Crystal & Theory & Remark & Result \\
\hline
MgAl2Se4/Bi2Se3 van der Waals heterostructure & r²SCAN+rVV10 & unreliable, as it has next to no gap & potential step due to the interface dipole -0.104 eV \\
perovskite GdScO3(001) with a cubic Ge(110) overlayer & r²SCAN+rVV10 & - & interface dipole potential step ΔV 1.64 eV \\
cubic ZnGa2O4(100) with a hexagonal Tc(10-10) overlayer & r²SCAN+rVV10 & - & interface dipole potential step ΔV -0.93 eV \\
monoclinic As2Te3(001) with a rhombohedral Sb2TeSe2(0001) overlayer & r²SCAN+rVV10 & - & interface dipole potential step ΔV -0.18 eV \\
PtSeS/PbI2 van der Waals heterostructure & r²SCAN+rVV10 & - & potential step due to the interface dipole 0.137 eV \\
hexagonal InN(11-20) with a kesterite Cu2ZnGeTe4(001) overlayer & r²SCAN+rVV10 & - & interface dipole potential step ΔV 0.12 eV \\
tetragonal MgH2(100) with a γ-Bi2MoO6(110) overlayer & r²SCAN+rVV10 & - & interface dipole potential step ΔV -0.83 eV \\
trigonal GaAsO4(01-12) with a hexagonal WC(11-20) overlayer & r²SCAN+rVV10 & - & interface dipole potential step ΔV -0.40 eV \\
F-43m CuI(100) on I-42d CdSnAs2(100), fit 2 & r²SCAN+rVV10 & - & interfacial dipole shift 0.58 eV \\
Pn-3m Cu2O(110) on Fm-3m GeTe(110) & r²SCAN+rVV10 & - & interface dipole potential step ΔV 0.11 eV \\
monoclinic AlGa3N4(010) [wurtzite (11-20)] with a eulytite-type Bi4Ge3O12(100) overlayer & r²SCAN+rVV10 & - & interface dipole potential step ΔV -0.37 eV \\
orthorhombic FeSe2(010) with a tetragonal NbP(001) overlayer & r²SCAN+rVV10 & - & interface dipole potential step ΔV -0.30 eV \\
P63/mmc Ti2AlN(0001) on P3121 GaAsO4(01-12) & r²SCAN+rVV10 & - & interface dipole potential step ΔV 0.01 eV \\
cubic Y3Al5O12(110) with a cubic NiAl(110) overlayer & r²SCAN+rVV10 & - & interface dipole potential step ΔV 1.31 eV \\
orthorhombic MgB4(100) with a tetragonal PbTiO3(100) overlayer & r²SCAN+rVV10 & - & interface dipole potential step ΔV -0.01 eV \\
Pnma MoO3(100) on R-3m Bi2Te3(0001) & r²SCAN+rVV10 & - & interface dipole potential step ΔV 1.63 eV \\
cubic Sc4C3(110) with an antiperovskite Ti3AlN(110) overlayer & r²SCAN+rVV10 & - & interface dipole potential step ΔV 0.70 eV \\
BiTeI on BiTeCl & r²SCAN+rVV10 & - & potential step due to the interface dipole -0.002 eV \\
tetragonal BaS3(001) with a cubic Sc4C3(100) overlayer & r²SCAN+rVV10 & - & interface dipole potential step ΔV -1.27 eV \\
tetragonal InPS4(100) with a rhombohedral Ge4As2Te7(0001) overlayer & r²SCAN+rVV10 & - & interface dipole potential step ΔV -0.09 eV \\
monoclinic MgV2O6(001) with a monoclinic Te2O5(001) overlayer & r²SCAN+rVV10 & - & interface dipole potential step ΔV 0.13 eV \\
cubic GeTe(110) with an orthorhombic Pd7Se4(010) overlayer & r²SCAN+rVV10 & - & interface dipole potential step ΔV 0.32 eV \\
rock-salt LiI(100) with a tetragonal Nb21S8(110) overlayer & r²SCAN+rVV10 & - & interface dipole potential step ΔV 0.68 eV \\
I-42d ZnSnP2(110) on F-43m SiGe(110) & r²SCAN+rVV10 & - & interfacial dipole shift -0.10 eV \\